Al2SiS (I-42d) / DFT-r2SCAN / heat of formation: -0.44 eV per atom
HfSiW (Pnma) / the Boltzmann equation for a metal (on r²SCAN's electron-phonon coupling, with PBEsol's spin-orbit correction) / r2SCAN electron mean free path at 300 K, including any spin-orbit correction: 6.8 nm / phonon contribution to the electrical resistivity at 300 K: 42.44 μΩ·cm / electrical resistivity of a square nanowire 8 nm wide at 300 K (r2SCAN, with any SOC correction): 59.5 μΩ·cm / Drude momentum relaxation time of electrons at 300 K in r2SCAN, with any spin-orbit coupling correction included: 15.4 fs / resistivity anisotropy ρ_max/ρ_min (r2SCAN, with any spin-orbit correction): 1.66 / minimum over directions of the phonon-limited resistivity ρ at 300 K (r2SCAN, with SOC correction if any): 34.62 μΩ·cm
BaS2 (C2/c), (10-1) surface / r²SCAN+rVV10 / surface energy γ: 0.36 J m⁻²
D03-ordered triiron aluminide, j: 0.3, double counting: fixed, bands: r2scan, kelvin: 600 / r²SCAN+DMFT at 600 K with J = 0.3 eV and a fixed double counting / change in resistivity ρ on lowering the assumed scattering rate from Γ to Γ/10: 38 % / electronic thermal conductivity κe in the paramagnetic state at 600 K from DMFT: 9.8 W/m-K